| Crystal | Symmetry | Functional | Remark | Result |
|---|---|---|---|---|
| Li2PaCl6 | P42/mnm | r2SCAN | - | energy offset ΔE to the next same-spin valence band 0.00 eV; ΔE to VB top of opposite spin 2.64 eV |
| YAu2Si2 | P4/nmm | r2SCAN | - | density 9.64 g cm⁻³ |
| La2Pt4GaAl | P-3m1 | r2SCAN | - | CIE L* 71; CIE 1976 a* coordinate 7; CIELAB yellow-blue coordinate b* -1; CIE 1976 a,b chroma 8 |
| BaHgSnS4 | Pnn2 | r2SCAN+rVV10 shifted to the HSE06 gap | - | threshold energy for direct absorption of 1 per micrometer 3.34 eV; calculated excess of the optical onset over the energy gap 0.36 eV; threshold energy for direct absorption of 10 per micrometer 3.59 eV; 589 nm absorption coefficient due to k-conserving transitions 0.00 per μm; maximum theoretical PV efficiency for a 0.5-micrometer-thick absorber (direct absorption only) 2.0 % |
| Hf3ZrV8 | P3m1 | r2SCAN | elastically unstable | stiffness matrix element C11 123 GPa; stiffness matrix element C12 140 GPa; stiffness matrix element C13 91.2 GPa; stiffness matrix element C33 142 GPa; stiffness matrix element C44 9.1 GPa; stiffness matrix element C14 -1.3 GPa |
| MgGaSn | I4mm | r2SCAN | - | compression modulus 51 GPa |
| BaGa2SnS6 | C2/c | r2SCAN+rVV10 | - | atomic volume 23.7 Å³/atom |
| Na3InBr4 | P2/c | r2SCAN+rVV10 | - | shortest Na–Br bond length 2.87 angstrom; shortest In–Br bond length 3.16 angstrom |
| Cs3K2AuBi2 | R-3m | r2SCAN+rVV10 shifted to the HSE06 gap | - | calculated excess of the optical onset over the energy gap 0.53 eV; threshold energy for direct absorption of 10 per micrometer 1.95 eV; 589 nm absorption coefficient due to k-conserving transitions 22 per μm; maximum theoretical PV efficiency for a 0.5-micrometer-thick absorber (direct absorption only) 18.6 % |
| ScIn3F6 | Fmmm | HSE06 | - | calculated direct gap Eg^dir 2.15 eV; calculated electronic band gap Eg with SOC included 2.02 eV |
| LaSc2Te4 | Cmcm | r2SCAN+rVV10 | - | absorption cross section per unit volume of a small sphere in water from 400 to 700 nm 6.9 μm²/μm³; absorption cross section per unit volume of a small sphere in water from 700 to 1350 nm 4.5 μm²/μm³ |
| Na4InSbO6 | C2 | r2SCAN | - | EFG Vzz (In) 5.28 ×10²¹ V/m²; asymmetry parameter of the electric field gradient at In 0.09; unsigned quadrupole coupling constant (QCC) of In 98.5 MHz; highest In NQR frequency 16.4 MHz; EFG Vzz (Sb) -2.08 ×10²¹ V/m²; asymmetry parameter of the electric field gradient at Sb 0.66 |